Calculated properties

Within r2SCAN, PbPt2Hf [P4/mmm] (remark: doubtful: the cell and its end members may not have kept one structure) is found to have an E_mix (ref. Hf3Pb and Pt3Pb, both Pm-3m) of -349.6 meV per atom.